Computed values

## the gas-phase ion-pair formation e⁻ + S(OEt)2 → S(OEt)⁻ + OEt⁺ (rearranged) + e⁻
B2GP-PLYP-D3(BJ)//ωB97X-D3(BJ) results
remark: not checked against measurements
thermochemical threshold energy at 0 K: 7.34 eV

## gas-phase dissociative electron attachment e⁻ + AsCl2(OiPr) → AsCl2⁻ + OiPr
CCSD(T)//ωB97X-D3(BJ) results
remark: not checked against measurements; a ground state's spin is unsure
thermochemical threshold energy at 0 K: 1.59 eV

## gas-phase dissociative electron attachment e⁻ + AlCl2(iPr-amd) → AlCl2⁻ + iPr-amd, iPr-amd: N,N'-diisopropylacetamidinato
r²SCAN-D4//ωB97X-D3(BJ) results
remark: not checked against measurements
thermochemical threshold energy at 0 K: 3.10 eV

## gas-phase ion-pair formation e⁻ + Mg(SiMe3)2 → Mg(SiMe3)⁺ + SiMe3⁻ + e⁻
ωB97M-V//ωB97X-D3(BJ) results
remark: not checked against measurements
thermochemical threshold energy at 0 K: 7.08 eV

## electron-impact ionization of the gaseous pyridine adduct of MoCl$_{5}$ yielding the pyridine cation, neutral MoCl$_{5}$ and 2 electrons, py: pyridine
ωB97M-V//ωB97X-D3(BJ) results
remark: not checked against measurements
thermochemical threshold energy at 0 K: 10.23 eV

## gas-phase dissociative electron attachment e⁻ + AsMe2(OSiMe3) → AsMe(OSiMe3) + CH3⁻
CCSD(T)//ωB97X-D3(BJ) results
remark: not checked against measurements
thermochemical threshold energy at 0 K: 2.68 eV

## dissociative electron capture by Fe(CO)$_{4}$(PF$_{3}$) in the gas phase giving Fe(CO)$_{4}$ + PF$_{3}$⁻
B2GP-PLYP-D3(BJ)//ωB97X-D3(BJ) results
remark: not checked against measurements; the double hybrid and the other functionals disagree; a ground state's spin is unsure; spin-contaminated
thermochemical threshold energy at 0 K: 3.76 eV

## gas-phase dissociative ionization e⁻ + CoCp(C2Me2)(CO) → CoCp(C2Me2)⁺ + CO + 2 e⁻, C2Me2: 2-butyne
ωB97M-V//ωB97X-D3(BJ) results
remark: not checked against measurements; the double hybrid and the other functionals disagree
thermochemical threshold energy at 0 K: 7.07 eV

## gas-phase dissociative ionization e⁻ + AsH2(hmds) → AsH(hmds) + H⁺ + 2 e⁻, hmds: bis(trimethylsilyl)amido
PBE0-D3(BJ)//ωB97X-D3(BJ) results
remark: not checked against measurements
thermochemical threshold energy at 0 K: 16.38 eV